Calculations on a Ga atom (bonded to 4 O; 3.30 Å from the defect) at an O vacancy holding one H (charge +1; as H on metal; the missing O was bonded to 1 Ga and 2 Zn; nearest metals Ga at 1.7 Å, Zn at 2.2 Å, Zn at 2.3 Å, Ga at 3.2 Å and Ga at 3.4 Å) in amorphous-phase InGaZnO4 with HSE06 on r2SCAN geometries (remark: such values missed their lab check; a learned potential made the glass) yield a ⁷¹Ga quadrupolar coupling constant C_Q of 25.0 MHz.